DFT results

Hg$_{5}$Pb$_{3}$S$_{6}$Se$_{2}$ (#156), using the Cd$_{3}$Hg$_{5}$S$_{6}$Se$_{2}$ cell parameters by PBEsol => softest optical mode frequency at q = 0 (negative if unstable) -44.62 cm^-1
TlRbCs$_{2}$Cl$_{4}$ (#139), ε_[001] = -1%, uniaxial by HSE06 => softest optical mode frequency at q = 0 (negative if unstable) -51.04 cm^-1
ordered Sc$_{0.875}$Ga$_{0.125}$N (#123) by PET-OMAD-S (machine-learned potential) => softest optical mode frequency at q = 0 (negative if unstable) 30.77 cm^-1
Ti3NiN (Cmcm) by HSE06 => softest optical mode frequency at q = 0 (negative if unstable) 147.6 cm^-1
CuPt$_{2}$Ag (#47) by r2SCAN => softest optical mode frequency at q = 0 (negative if unstable) 64.24 cm^-1
AsOF (#2) by rVV10 => softest optical mode frequency at q = 0 (negative if unstable) 90.41 cm^-1
Pd$_{2}$Nb (#139) by r2SCAN => softest optical mode frequency at q = 0 (negative if unstable) 140.5 cm^-1
CdPt$_{4}$Ba (#216), (001)-plane biaxial strain: +2%, cell clamped out of plane by r2SCAN => softest optical mode frequency at q = 0 (negative if unstable) 46.82 cm^-1